Crystal, Space group, Theory, Remark, Result
GeTeS, I212121, r2SCAN+rVV10, -, volume 29.2 Å3/atom
ZrScMgN3, Imm2, r²SCAN, -, ρ 4.91 g/cm^3; energy above the convex hull of competing phases 2 meV/atom; E_coh per atom 6.10 eV/atom
Ti2GeWN6, R-3m, r²SCAN, -, total magnetic moment per atom 0.00 μB per atom
In3Pd8Ni, Fmmm, r²SCAN, the magnetic order is undecided, maximum local magnetic moment 0.71 μB; saturation magnetization 0.00 T; magnitude of the spin polarisation of the Fermi-level density of states 0.00 %; energy of the lowest non-ferromagnetic order relative to the ferromagnetic state -2 meV per magnetic atom